Simulation summary

HSE06 predicts that the (010) surface of VTaO4 in P21/c (4.7 Å film) has a surface energy of 1.1 J/m2.

LDA predicts that a (112̄0)-oriented surface of Ba₂PtAl₂ in R3̄m (4.3 Å film) (remark: doubtful: it includes the strain energy of another functional's geometry) has a surface energy of 0.9 J/m2.

LDA gives a (100)-oriented surface of Zr₆MoAg in C2/m (9.3 Å film) (remark: doubtful: it includes the strain energy of another functional's geometry) a surface energy of 1.8 J/m2.

HSE06 predicts that a (110)-oriented surface of NaSrAs in F4̄3m (10.1 Å film) has a surface energy of 0.5 J/m2.